[TPSS] HfTa₂NbN₄ (space group P6̄m2, #187): density of states N(E) averaged over approximately EF ± 0.4 eV = 0.227 states/eV per atom
[DFT (PBE)] Sc₂ZnAl (space group Fm3̄m, #225): density of states N(E) averaged over approximately EF ± 0.4 eV = 0.625 states/eV per atom
[optB88-vdW] TaWSe4 (space group P-6m2): density of states N(E) averaged over approximately EF ± 0.4 eV = 0.372 states/eV per atom
[SCAN] TaNb₂WRu₂ (space group P4mm, #99), Bi substitutional on Ta (Bi_Ta), 1 in 4: density of states N(E) averaged over approximately EF ± 0.4 eV = 0.786 states/eV per atom
[BLYP] Si₂CGe (space group P3m1, #156), neutral Ge-site vacancy (V_Ge) (site 2 of 2), 32-atom cell: density of states N(E) averaged over approximately EF ± 0.4 eV = 0.146 states/eV per atom
[DFT (PBE)] MnP-type PdGe, Si substitutional on Ge (Si_Ge), 12.5% Si: density of states N(E) averaged over approximately EF ± 0.4 eV = 0.288 states/eV per atom
[DFT (LDA)] Sn3C2Ge (space group P3m1), N substituting for C (site 2 of 2), 25% N: density of states N(E) averaged over approximately EF ± 0.4 eV = 0.251 states/eV per atom
[AM05] PdPtSTe (space group Pmm2, #25), Sb substitutional on Te (Sb_Te), 25% Sb: density of states N(E) averaged over approximately EF ± 0.4 eV = 0.349 states/eV per atom
[DFT (PBE)] Pb3C2Ge (space group P3m1): density of states N(E) averaged over approximately EF ± 0.4 eV = 0.258 states/eV per atom
[DFT (LDA)] AuSn4 (space group C2/c), Sb substituting for Sn, 1 in 24: density of states N(E) averaged over approximately EF ± 0.4 eV = 0.417 states/eV per atom
[DFT (PBE)] WGeSi (space group I4mm, #107), Mo substitutional on W (Mo_W), 1 in 9: density of states N(E) averaged over approximately EF ± 0.4 eV = 0.196 states/eV per atom
[RPBE] AgCuAs₂S₂ (space group Pmn2₁, #31): density of states N(E) averaged over approximately EF ± 0.4 eV = 0.081 states/eV per atom
[optB88-vdW] FePd2Co3Ni3 (space group P31m): density of states N(E) averaged over approximately EF ± 0.4 eV = 1.109 states/eV per atom, spin polarization near the Fermi level = -60.44 %, largest local spin magnetic moment μ_spin = 2.713 μB
[DFT (PBEsol)] Sr₂Ni₂SiGe (space group Pmm2, #25), Fe substitutional on Ni (Fe_Ni) (next to 2 Ge and 1 Si), 25% Fe: density of states N(E) averaged over approximately EF ± 0.4 eV = 0.818 states/eV per atom, spin polarization near the Fermi level = -0.93 %, net spin magnetisation per cell = 1.385 μB, largest local spin magnetic moment μ_spin = 1.785 μB
[AM05] GeSiCSn (space group P3m1), neutral Sn-on-Si antisite, 36-atom cell: density of states N(E) averaged over approximately EF ± 0.4 eV = 0.105 states/eV per atom
[DFT (r2SCAN)] Ta₂NbGe₆ (space group C222, #21), Ti substitutional on Ta (Ti_Ta), 1 in 8: density of states N(E) averaged over approximately EF ± 0.4 eV = 0.317 states/eV per atom
[DFT (r2SCAN)] SiGe (space group C2/c), neutral Ge vacancy, 32-atom cell: density of states N(E) averaged over approximately EF ± 0.4 eV = 0.179 states/eV per atom
[DFT (PBEsol)] SrCu₄As₂ (space group R3̄m, #166), Lu substitutional on Sr (Lu_Sr), 1 in 4: density of states N(E) averaged over approximately EF ± 0.4 eV = 0.221 states/eV per atom
[revTPSS] Pt₅Al₃ (space group Pbam, #55): density of states N(E) averaged over approximately EF ± 0.4 eV = 0.273 states/eV per atom
[r2SCAN+SOC] Ta2SiGe (space group Imm2), neutral Ta vacancy, 32-atom cell: density of states N(E) averaged over approximately EF ± 0.4 eV = 0.432 states/eV per atom
[DFT (LDA)] YSc3B8 (space group P6/mmm), S substituting for B (site 1 of 2), 1 in 16: density of states N(E) averaged over approximately EF ± 0.4 eV = 0.285 states/eV per atom
[AM05] PbCdTe₂ (space group R3̄m, #166), neutral Cd-site vacancy (V_Cd), 28-atom cell (remark: doubtful): density of states N(E) averaged over approximately EF ± 0.4 eV = 0.306 states/eV per atom
[rev-vdW-DF2] NbSbI (space group P-6m2), Te substituting for I, 12.5% Te: density of states N(E) averaged over approximately EF ± 0.4 eV = 0.603 states/eV per atom
[DFT (PBEsol)] Ta₄W₂CN₅ (space group Pm, #6), S substitutional on N (S_N) (site 5 of 5), 1 in 10: density of states N(E) averaged over approximately EF ± 0.4 eV = 0.318 states/eV per atom
[DFT (PBE)] PdPt₂Ni₃Ge₂Si (space group Pm, #6): density of states N(E) averaged over approximately EF ± 0.4 eV = 0.307 states/eV per atom, excess enthalpy over a mechanical mixture of Pm Pt₃Ni₃Ge₂Si and Pm Pd₃Ni₃Ge₂Si = -13.09 meV/atom
[rSCAN] InAl3C3 (space group P-6m2), Pb substituting for In, 1 in 4: density of states N(E) averaged over approximately EF ± 0.4 eV = 0.245 states/eV per atom
[AM05] TaSiC₂ (space group P3m1, #156), Ga substitutional on Si (Ga_Si) (site 3 of 3), 1 in 9: density of states N(E) averaged over approximately EF ± 0.4 eV = 0.304 states/eV per atom
[DFT (r2SCAN)] MoRe₃S₄Te₄ (space group R3m, #160), P substitutional on S (P_S) (next to 3 Re), 1 in 8 (remark: doubtful): density of states N(E) averaged over approximately EF ± 0.4 eV = 0.339 states/eV per atom
[DFT (PBE)] Ta₆CN₂ (space group P3̄1m, #162), neutral Ta-site vacancy (V_Ta), 27-atom cell: density of states N(E) averaged over approximately EF ± 0.4 eV = 0.375 states/eV per atom
[DFT (PBEsol)] Ti₂InC MAX phase, neutral Ti antisite on the In site (Ti_In), 32-atom cell: density of states N(E) averaged over approximately EF ± 0.4 eV = 0.535 states/eV per atom
[PBE+D3(BJ)] TiMoS₃Te (space group P3m1, #156), neutral S-site vacancy (V_S) (site 2 of 3), 24-atom cell: density of states N(E) averaged over approximately EF ± 0.4 eV = 0.327 states/eV per atom, largest local spin magnetic moment μ_spin = 0.000 μB
[DFT (PBEsol)] TiNb₇N₈ (space group Pmm2, #25): density of states N(E) averaged over approximately EF ± 0.4 eV = 0.275 states/eV per atom